r²SCAN predicts that Ta3AsS3 (P63/m) has a permittivity at 633 nm (ε1) of 8.3 and a permittivity at 633 nm (ε2) of 11.
r²SCAN predicts that Sc3MgIn4 (I4/mmm) has a permittivity at 633 nm (ε1) of 2.4 and a permittivity at 633 nm (ε2) of 20.
r²SCAN gives Zn15Ni2Y2 (R-3m) a permittivity at 633 nm (ε1) of -7.4 and a permittivity at 633 nm (ε2) of 19.
r²SCAN predicts that ZrIr4Ga3 (P4/mmm) has a permittivity at 633 nm (ε1) of 8.9 and a permittivity at 633 nm (ε2) of 19.
r²SCAN gives MgFe2B4 (Immm) a permittivity at 633 nm (ε1) of 0.39 and a permittivity at 633 nm (ε2) of 23.
r²SCAN predicts that GaAuTi4N2 (P-6m2) has a permittivity at 633 nm (ε1) of -0.24 and a permittivity at 633 nm (ε2) of 20.
r²SCAN predicts that NbS (niobium monosulfide) (P-6m2) has a permittivity at 633 nm (ε1) of 6.2 and a permittivity at 633 nm (ε2) of 7.4.
r²SCAN gives Sc4CCl5 (C2/m) a permittivity at 633 nm (ε1) of 5.7 and a permittivity at 633 nm (ε2) of 7.1.